First-principles data

Crystal  Symmetry  System  Theory  Remark  Result
elpasolite Rb$_{2}$KGaF$_{6}$  -  -  HSE  -  calculated smallest direct gap 8.079 eV
hexagonal GaAl$_{2}$BN$_{4}$  No. 187  at 1 GPa  MACE-MPA-0+D3(BJ) (machine-learned potential)  doubtful: it relaxed to a cell whose proportions differ from the given one's by over 8%  volume 10.6 Å³/atom
monoclinic AlBN$_{2}$  No. 8  -1.6% biaxial strain parallel to (100)  LDA  -  calculated smallest direct gap 3.667 eV
trigonal SiGe$_{11}$  No. 156  -  GGA-PBEsol  -  elastic constant C44 39.14 GPa; Poisson's ratio (Hill average) 0.222; Vickers hardness (empirical estimate) 7.162 GPa; longitudinal speed of sound in a polycrystal 5.109 km/s; transverse speed of sound in a polycrystal 3.056 km/s; elastic Debye temperature 356.4 K
LiAsO3  R-3c  -  MACE-MPA-0 (machine-learned potential)  without LO-TO splitting  top optical phonon 805 cm-1
orthorhombic Mo$_{2}$SeTe$_{3}$  No. 44  -  LDA  -  volume 23.4 Å³/atom
YGe2SbTe5  P3m1  at 2 GPa  LDA  -  hole mass (harmonic mean over directions) 0.102 m_e
marcasite-type FeSe2  Pnnm  +2% biaxial strain in the (010) plane, other dimensions held  LDA+U  -  lowest optical phonon at the zone centre (negative if imaginary) 141.7 cm⁻¹